DFT results

Crystal  Case  Method  Remark  Result
reaction Al(CH3CH(CH2)CH3)2(dmap)* → Al(CH3CH(CH2)CH3)2* + dmap* on Al/Ni-terminated NiAl(110)  dmap: 1-dimethylamino-2-propoxide  harmonic transition-state theory on r2SCAN+rVV10//rev-vdW-DF2  the same calculation in rev-vdW-DF2 missed its lab check on barriers; only an estimate, as no saddle converged  log10 of the forward rate constant in s⁻¹ at 200 °C 4.5; log10 of the forward rate constant in s⁻¹ at 300 °C 6.1; log10 of the forward rate constant in s⁻¹ at 400 °C 7.2; 300 °C reverse rate constant per site at unit coverages, log10(k/s⁻¹) 7.8; log10 of the reaction probability per incident gas molecule at 300 °C 0.0
RhH* + * → Rh* + H* on Rh(111), with * a surface site  -  harmonic transition-state theory on rev-vdW-DF2  this method missed its lab check on barriers  log10 of the forward rate constant in s⁻¹ at 200 °C 10.8; log10 of the forward rate constant in s⁻¹ at 300 °C 11.1; log10 of the forward rate constant in s⁻¹ at 400 °C 11.4; 300 °C reverse rate constant per site at unit coverages, log10(k/s⁻¹) 11.6
the reaction MoO2(NH3)Cl* → MoO2(HCl)(NH2)* on Mo/N-terminated β-Mo2N(001)  -  harmonic transition-state theory on r2SCAN+rVV10//rev-vdW-DF2  the same calculation in rev-vdW-DF2 missed its lab check on barriers; only an estimate, as no saddle converged  log10 of the forward rate constant in s⁻¹ at 200 °C -3.5; log10 of the forward rate constant in s⁻¹ at 300 °C -0.5; log10 of the forward rate constant in s⁻¹ at 400 °C 1.6
CH3CNHC* → CH3CNC* + H* on Ru(0001)  -  harmonic transition-state theory on optB88-vdW//rev-vdW-DF2  the same calculation in rev-vdW-DF2 missed its lab check on barriers  log10 of the forward rate constant in s⁻¹ at 200 °C 2.3; log10 of the forward rate constant in s⁻¹ at 300 °C 4.3; log10 of the forward rate constant in s⁻¹ at 400 °C 5.6; 300 °C reverse rate constant per site at unit coverages, log10(k/s⁻¹) 1.8
SiCl<sub>2</sub>OH(ads) → SiClOH(ads) + Cl(ads) on Si-terminated tetragonal MoSi<sub>2</sub>(112)  -  harmonic transition-state theory on optB88-vdW//rev-vdW-DF2  the same calculation in rev-vdW-DF2 missed its lab check on barriers; the saddle has no imaginary mode on a rigid slab  log10 of the forward rate constant in s⁻¹ at 200 °C 11.1; log10 of the forward rate constant in s⁻¹ at 300 °C 11.5; log10 of the forward rate constant in s⁻¹ at 400 °C 11.7; 300 °C reverse rate constant per site at unit coverages, log10(k/s⁻¹) 8.4
reaction Mo((CH3)3CN)(N(CH3)2)* → Mo(N(CH3)2)* + (CH3)3CN* on Si-terminated Mo5Si3(110)  -  harmonic transition-state theory on RPBE//rev-vdW-DF2  a ligand is bound by another atom than usual; no saddle was found on the path  log10 of the forward rate constant in s⁻¹ at 200 °C 13.0; log10 of the forward rate constant in s⁻¹ at 300 °C 13.1; log10 of the forward rate constant in s⁻¹ at 400 °C 13.1
the reaction Al(CH3)(Cp)* → Al(Cp)* + CH3* on Al-terminated RuAl(100)  -  harmonic transition-state theory on r2SCAN+rVV10//rev-vdW-DF2  the same calculation in rev-vdW-DF2 missed its lab check on barriers; the saddle has no imaginary mode on a rigid slab  log10 of the forward rate constant in s⁻¹ at 200 °C 6.9; log10 of the forward rate constant in s⁻¹ at 300 °C 8.0; log10 of the forward rate constant in s⁻¹ at 400 °C 8.8; 300 °C reverse rate constant per site at unit coverages, log10(k/s⁻¹) 12.3
AlH(CH<sub>3</sub>)<sub>2</sub>I* → AlH(CH<sub>3</sub>)<sub>2</sub>* + I* on the Al-terminated Al<sub>3</sub>Ta(110) surface  -  harmonic transition-state theory on optB88-vdW//rev-vdW-DF2  the same calculation in rev-vdW-DF2 missed its lab check on barriers; the barrier may be too low, as DFT didn't follow the whole path  log10 of the forward rate constant in s⁻¹ at 200 °C 5.7; log10 of the forward rate constant in s⁻¹ at 300 °C 6.7; log10 of the forward rate constant in s⁻¹ at 400 °C 7.5; 300 °C reverse rate constant per site at unit coverages, log10(k/s⁻¹) 5.6
reaction Al(acac)(CH3)2* → Al(CH3)2* + acac* on Mo(110)  acac: acetylacetonate  harmonic transition-state theory on RPBE//rev-vdW-DF2  -  log10 of the forward rate constant in s⁻¹ at 200 °C 10.9; log10 of the forward rate constant in s⁻¹ at 300 °C 11.4; log10 of the forward rate constant in s⁻¹ at 400 °C 11.7; 300 °C reverse rate constant per site at unit coverages, log10(k/s⁻¹) 10.6; log10 of the reaction probability per incident gas molecule at 300 °C -4.6
the reaction TiI3* → TiI2* + I* on Si-terminated TiSi(210) (axes b < c < a)  -  harmonic transition-state theory on rev-vdW-DF2  this method missed its lab check on barriers  log10 of the forward rate constant in s⁻¹ at 200 °C 7.1; log10 of the forward rate constant in s⁻¹ at 300 °C 8.0; log10 of the forward rate constant in s⁻¹ at 400 °C 8.7; 300 °C reverse rate constant per site at unit coverages, log10(k/s⁻¹) 12.6
scission of surface-bound Si(CH<sub>3</sub>)<sub>2</sub>(CHCH<sub>2</sub>) into surface-bound Si(CH<sub>3</sub>)(CHCH<sub>2</sub>) and CH<sub>3</sub> on Cu(111)  -  harmonic transition-state theory on r2SCAN+rVV10//rev-vdW-DF2  the same calculation in rev-vdW-DF2 missed its lab check on barriers  log10 of the forward rate constant in s⁻¹ at 200 °C -0.2; log10 of the forward rate constant in s⁻¹ at 300 °C 2.2; log10 of the forward rate constant in s⁻¹ at 400 °C 3.8; 300 °C reverse rate constant per site at unit coverages, log10(k/s⁻¹) 8.4
reaction Ir(MeCp)(cod)* + O* → Ir(cod)* + cyclo[C(CH3)(O)CHCHCHCH]* on Ir(211) precovered with 7.7 O per nm²  1.82 nm² cell, cod: 1,5-cyclooctadiene  harmonic transition-state theory on optB88-vdW//rev-vdW-DF2  the same calculation in rev-vdW-DF2 missed its lab check on clean surfaces' barriers; an adsorbed state may be short-lived; the path may rise further; the barrier may be too low, as DFT didn't follow the whole path; only an estimate, as no saddle converged; may be too fast, as any rise to the separated fragments isn't counted  log10(k<sub>f</sub>/s⁻¹) at 200 °C, per site at unit coverages -14.6; log10(k<sub>f</sub>/s⁻¹) at 300 °C, per site at unit coverages -10.2; log10(k<sub>f</sub>/s⁻¹) at 400 °C, per site at unit coverages -7.2
dissociation step *Al(C<sub>2</sub>H<sub>5</sub>)<sub>2</sub> → *Al(C<sub>2</sub>H<sub>5</sub>) + *C<sub>2</sub>H<sub>5</sub> on the (110) facet of CoAl terminated by both Al and Co  -  harmonic transition-state theory on rev-vdW-DF2  this method missed its lab check on barriers  log10 of the forward rate constant in s⁻¹ at 200 °C 12.4; log10 of the forward rate constant in s⁻¹ at 300 °C 12.4; log10 of the forward rate constant in s⁻¹ at 400 °C 12.4; 300 °C reverse rate constant per site at unit coverages, log10(k/s⁻¹) 8.1
adsorbed H<sub>2</sub>O + adsorbed I → adsorbed HI + adsorbed OH on Si-terminated NbSi<sub>2</sub>(10-12)  -  harmonic transition-state theory on RPBE//rev-vdW-DF2  -  log10(k<sub>f</sub>/s⁻¹) at 200 °C, per site at unit coverages 3.5; log10(k<sub>f</sub>/s⁻¹) at 300 °C, per site at unit coverages 4.9; log10(k<sub>f</sub>/s⁻¹) at 400 °C, per site at unit coverages 5.9; 300 °C reverse rate constant per site at unit coverages, log10(k/s⁻¹) 9.9
CH<sub>3</sub>C(O)CHC(CH<sub>2</sub>)O(ad) → CH<sub>3</sub>CCHC(CH<sub>2</sub>)O(ad) + O(ad) on Co/Si-terminated CoSi(100) precovered with 15.4 × 10¹⁴ Si atoms/cm²  surface cell area 1.17 nm²  harmonic transition-state theory on optB88-vdW//rev-vdW-DF2  the same calculation in rev-vdW-DF2 missed its lab check on clean surfaces' barriers; the surface itself rearranges; an adsorbed state may be short-lived; the layer rearranges into a higher form than its reference, and a lower one may exist  log10 of the forward rate constant in s⁻¹ at 200 °C 9.7; log10 of the forward rate constant in s⁻¹ at 300 °C 10.3; log10 of the forward rate constant in s⁻¹ at 400 °C 10.7
splitting of an adsorbed C<sub>2</sub>H<sub>6</sub> molecule into 2 CH<sub>3</sub> adspecies on Al/Sc-terminated Al<sub>3</sub>Sc(111)  -  harmonic transition-state theory on r2SCAN+rVV10//rev-vdW-DF2  the same calculation in rev-vdW-DF2 missed its lab check on barriers  log10 of the forward rate constant in s⁻¹ at 200 °C -13.1; log10 of the forward rate constant in s⁻¹ at 300 °C -8.5; log10 of the forward rate constant in s⁻¹ at 400 °C -5.2; 300 °C reverse rate constant per site at unit coverages, log10(k/s⁻¹) -7.7; log10 of the reaction probability per incident gas molecule at 300 °C -20.3
reaction Ta(N(CH3)2)3N* → Ta(N(CH3)2)3* + N* on N-terminated ε-TaN(10-11)  -  harmonic transition-state theory on RPBE//rev-vdW-DF2  a lower path, on which other bonds change too, may exist  log10 of the forward rate constant in s⁻¹ at 200 °C -8.7; log10 of the forward rate constant in s⁻¹ at 300 °C -5.0; log10 of the forward rate constant in s⁻¹ at 400 °C -2.4; 300 °C reverse rate constant per site at unit coverages, log10(k/s⁻¹) 3.0
decomposition of chemisorbed or physisorbed SiClF<sub>3</sub> to surface-bound SiF<sub>3</sub> and Cl on Ni/Si-terminated NiSi(111)  -  harmonic transition-state theory on rev-vdW-DF2  this method missed its lab check on barriers  log10 of the forward rate constant in s⁻¹ at 200 °C 6.9; log10 of the forward rate constant in s⁻¹ at 300 °C 7.8; log10 of the forward rate constant in s⁻¹ at 400 °C 8.5; 300 °C reverse rate constant per site at unit coverages, log10(k/s⁻¹) -3.4; log10 of the reaction probability per incident gas molecule at 300 °C -5.7
H<sub>2</sub>_ad → 2 H_ad on Ni(111)  -  harmonic transition-state theory on r2SCAN+rVV10//rev-vdW-DF2  the same calculation in rev-vdW-DF2 missed its lab check on barriers; it probably has a faster way to split  log10 of the forward rate constant in s⁻¹ at 200 °C 13.0; log10 of the forward rate constant in s⁻¹ at 300 °C 13.1; log10 of the forward rate constant in s⁻¹ at 400 °C 13.1; 300 °C reverse rate constant per site at unit coverages, log10(k/s⁻¹) 6.6; log10 of the reaction probability per incident gas molecule at 300 °C 0.0
cyclo[C(CH<sub>3</sub>)CH<sub>2</sub>CH<sub>2</sub>CH<sub>2</sub>CH]* → cyclo[C(CH<sub>3</sub>)CH<sub>2</sub>CH<sub>2</sub>CHCH]* + H* on Si-terminated PtSi(011) (b < a < c)  -  harmonic transition-state theory on RPBE//rev-vdW-DF2  the saddle is mainly another motion than the bond's breaking  log10 of the forward rate constant in s⁻¹ at 200 °C 2.2; log10 of the forward rate constant in s⁻¹ at 300 °C 4.3; log10 of the forward rate constant in s⁻¹ at 400 °C 5.7; 300 °C reverse rate constant per site at unit coverages, log10(k/s⁻¹) 3.4; log10 of the reaction probability per incident gas molecule at 300 °C -9.1
decomposition of adsorbed Al(CH<sub>3</sub>CH(CH<sub>2</sub>)CH<sub>3</sub>)Cl<sub>2</sub> to surface-bound Al(CH<sub>3</sub>CH(CH<sub>2</sub>)CH<sub>3</sub>)Cl and one Cl adatom on the Al-terminated (110) surface of Al<sub>3</sub>Ti  -  harmonic transition-state theory on r2SCAN+rVV10//rev-vdW-DF2  the same calculation in rev-vdW-DF2 missed its lab check on barriers  log10 of the forward rate constant in s⁻¹ at 200 °C 10.3; log10 of the forward rate constant in s⁻¹ at 300 °C 10.8; log10 of the forward rate constant in s⁻¹ at 400 °C 11.1; 300 °C reverse rate constant per site at unit coverages, log10(k/s⁻¹) 12.2; log10 of the reaction probability per incident gas molecule at 300 °C 0.0
decomposition of chemisorbed or physisorbed CH<sub>3</sub>N(CH)CH<sub>2</sub> to surface-bound CH<sub>3</sub>N(CH)CH and H on Al/Ir-terminated IrAl(110)  -  harmonic transition-state theory on r2SCAN+rVV10//rev-vdW-DF2  the same calculation in rev-vdW-DF2 missed its lab check on barriers  log10 of the forward rate constant in s⁻¹ at 200 °C 4.4; log10 of the forward rate constant in s⁻¹ at 300 °C 5.9; log10 of the forward rate constant in s⁻¹ at 400 °C 6.9; 300 °C reverse rate constant per site at unit coverages, log10(k/s⁻¹) 1.0
dissociation of adsorbed SiClN(CH<sub>3</sub>)<sub>2</sub> into adsorbed N(CH<sub>3</sub>)<sub>2</sub> and SiCl on the Si-terminated C54 TiSi<sub>2</sub>(111) surface  -  harmonic transition-state theory on RPBE//rev-vdW-DF2  -  log10 of the forward rate constant in s⁻¹ at 200 °C 6.5; log10 of the forward rate constant in s⁻¹ at 300 °C 7.6; log10 of the forward rate constant in s⁻¹ at 400 °C 8.3
the reaction SiFCH3* → CH3* + SiF* on Si-terminated Mo3Si(110)  -  harmonic transition-state theory on RPBE//rev-vdW-DF2  -  log10 of the forward rate constant in s⁻¹ at 200 °C 1.1; log10 of the forward rate constant in s⁻¹ at 300 °C 3.1; log10 of the forward rate constant in s⁻¹ at 400 °C 4.5; 300 °C reverse rate constant per site at unit coverages, log10(k/s⁻¹) 4.1